DFT results

At the SCAN+rVV10 level, Hf3Ti6CN2 (space group No. 12) shows an energy of formation of -0.96 eV/atom. At the PBEsol level, MgYPdAg (space group F-43m) shows an energy of formation of -0.53 eV/atom. According to PET-OMAD-S (machine-learned potential), TaHfWMo (space group No. 216) has an energy of formation of 0.00 eV/atom. At the rVV10 level, GeIBr2 (space group No. 12) shows an energy of formation of -0.74 eV/atom.